First-principles data

[r2SCAN meta-GGA] Y2Sc4Au3C3 [C2/c, monoclinic]: saturation magnetization = 0.070 T, spin polarisation P(EF) = 31 %
[r²SCAN+rVV10] La8SnBi5 [I-4, tetragonal]: saturation magnetization = 0.11 T, spin polarisation P(EF) = 41 %
[r2SCAN meta-GGA] BiAm3Sn4O14 [R-3m]: saturation magnetization = 0.71 T
[r²SCAN+rVV10] Mn2V3Te8 [C2/m, monoclinic]: saturation magnetization = 0.46 T, spin polarisation P(EF) = 73 %
[r²SCAN+U] TlNiOs2O8 [P-3, trigonal]: saturation magnetization = 0.063 T, spin polarisation P(EF) = 100 %
[r²SCAN+U+rVV10] RbMnRuCl6 [P312]: saturation magnetization = 0.18 T
[r2SCAN meta-GGA] Hf2CrAl3 [P63/mmc, hexagonal]: saturation magnetization = 0.26 T, spin polarisation P(EF) = -3 %
[r2SCAN meta-GGA] Pd14AgSe [Amm2, orthorhombic]: saturation magnetization = 0.16 T, spin polarisation P(EF) = -47 %
[r2SCAN meta-GGA] CrMn2Ir [P4/mmm, tetragonal]: saturation magnetization = 0.95 T, spin polarisation P(EF) = 38 %
[r²SCAN+U] CoCr(PO4)2 [P21/m, monoclinic]: saturation magnetization = 0.089 T
[r2SCAN meta-GGA] GdCoRu [Imma]: saturation magnetization = 1.17 T, spin polarisation P(EF) = 45 %
[r2SCAN meta-GGA] Mn3C [Cmcm, orthorhombic]: saturation magnetization = 0.62 T, spin polarisation P(EF) = -32 %
[r2SCAN meta-GGA] La11Mg9Co4 [Cmmm, orthorhombic]: saturation magnetization = 0.059 T, spin polarisation P(EF) = 8 %
[r²SCAN+rVV10] Hg2Cr2TaSe6 [C2/m, monoclinic]: saturation magnetization = 0.23 T, spin polarisation P(EF) = 60 %
[r²SCAN+rVV10] Ba7SbS5 [Cmcm, orthorhombic]: saturation magnetization = 0.024 T, spin polarisation P(EF) = 45 %
[r2SCAN meta-GGA] Eu2H3I [P-3m1, trigonal]: saturation magnetization = 1.47 T
[r2SCAN meta-GGA] V4Mo3Cr [P4/mmm, tetragonal]: saturation magnetization = 0.036 T, spin polarisation P(EF) = -13 %
[r2SCAN meta-GGA] Na3Np2VSe6 [C2/m, monoclinic]: saturation magnetization = 0.39 T, spin polarisation P(EF) = 100 %
[r2SCAN meta-GGA] ScZr3Mn8 [Cm, monoclinic]: saturation magnetization = 0.27 T, spin polarisation P(EF) = 27 %
[r²SCAN+rVV10] Ca3AuSb2 [Pnma, orthorhombic]: saturation magnetization = 0.061 T, spin polarisation P(EF) = 12 %
[r2SCAN meta-GGA] TiFe2Co5 [I4/mmm]: saturation magnetization = 1.67 T, spin polarisation P(EF) = -18 %
[r²SCAN+U] Mg30ZnNiO32 [P4/mmm, tetragonal]: saturation magnetization = 0.039 T
[r2SCAN meta-GGA] Eu2Ni2Si [Immm, orthorhombic]: saturation magnetization = 1.68 T, spin polarisation P(EF) = 37 %
[r²SCAN+U] MgFeCrO4 [P4122, tetragonal]: saturation magnetization = 0.31 T